DFT results

GaTeSe2 in P1 was studied in r2SCAN+rVV10, where its mean Bader basin volume (Ga) equals 14.6 Å³, its mean Bader basin volume (Te) equals 39.1 Å³ and its mean Bader basin volume (Se) equals 32.3 Å³.
Cu2C2N3H2Br2 in C2/c was studied in r2SCAN, where its mean Bader basin volume (Cu) equals 13.8 Å³, its mean Bader basin volume (C) equals 8.6 Å³, its mean Bader basin volume (N) equals 12.4 Å³, its mean Bader basin volume (H) equals 6.1 Å³ and its mean Bader basin volume (Br) equals 32.8 Å³.